Simulation summary

## Ba4NAt4Cl in I222
HSE06, on r²SCAN+rVV10's cells results
dE_g/dP (HSE06): -13 meV per GPa
HSE06 bandgap deformation potential dE_g/dlnV: 0.25 eV

## Sr3CaSiI4 in C2/m
HSE06, on r²SCAN+rVV10's cells results
dE_g/dP (HSE06): -173 meV per GPa
HSE06 bandgap deformation potential dE_g/dlnV: 3.29 eV